At the TASK on r2SCAN geometries level, bulk InAs (F-43m) in which 1.56% of the arsenic sites are occupied by selenium (impurity density 2.8×10²⁰ cm⁻³) (periodic array of neutral dopants, at the undoped r2SCAN+rVV10 lattice, no spin-orbit coupling) (remark: not checked against measurements) shows a dopant scattering potential for electrons (rms matrix element times cell volume, between states 0.45 Å⁻¹ apart and 1.25 eV from the band edge) of 74 eV Å³.
According to LAK on r2SCAN geometries, an O atom (bonded to 2 Ga and 2 Zn at 1.84 to 2.16 Å) in amorphous mixed oxide of indium, gallium and zinc in the atomic proportions 1:3:2 (defect-free, quenched sample 4) (remark: such values missed their lab check; a learned potential made the glass; the sign means little, as η is near 1) has a quadrupole coupling C_Q of ¹⁷O of -2.72 MHz.
According to ωB97X-D3(BJ), gaseous TiCp(NH2)3 (name: triamido(cyclopentadienyl)titanium) has a zero-point energy of 4.398 eV.
At the ωB97M-V//ωB97X-D3(BJ) level, S⁺ elimination from HCS⁺ in vacuum to yield CH (remark: not checked against measurements) shows a dissociation energy at 0 K of 8.84 eV.
According to r2SCAN+rVV10, a 3-layer stack of GaS in AbbA CaaC AccA stacking (sites lettered from the bottom, anions in capitals) (remark: not checked against measurements) has a share of the conduction band minimum on layer 2 from the bottom of 54 % and a share of the conduction band minimum on layer 3 from the bottom of 29 %.
At the DFT-r2SCAN level, wurtzite-structure ZnO with 16.7% of its cation sites occupied by Mg ((0001) film at -3% biaxial strain, one quasi-random Zn40Mg8O48 cell, uniform polarization reversal through the layered hexagonal structure) shows a spontaneous polarization (half the charge switched along c) of 96.7 μC/cm².
At the DLPNO-CCSD(T)/CBS//B3LYP-D4 plus ωB97M-V/SMD solvation level, Si–N bond cleavage in the silicon nitride cluster model Si(OH)3-NH2 by two HF molecules in aqueous solution (3 further explicit waters, etchant at 1 mol/L, its parts already together, associative path) (remark: this method missed its lab check) shows a Gibbs energy of the reactant complex relative to the separated reactants (25 °C) of -6.1 kJ/mol, a Gibbs energy of the first transition state relative to the separated reactants (Si-F forms and H transfer, 25 °C) of 2.8 kJ/mol, a Gibbs energy of the intermediate relative to the separated reactants (adduct, 25 °C) of -45.6 kJ/mol, a Gibbs energy of the second transition state relative to the separated reactants (Si-N breaks, 25 °C) of -29.2 kJ/mol and a Gibbs energy of the product complex relative to the separated reactants (25 °C) of -74.5 kJ/mol.
According to r2SCAN with HSE06 band edges, C on Sr's site in cubic SrTiO3 (Pm-3m) (with the pure elements as reservoirs) (remark: not checked against measurements) has a formation energy with Fermi level in mid gap of 5.71 eV and a most stable charge with Fermi level in mid gap of 2 e.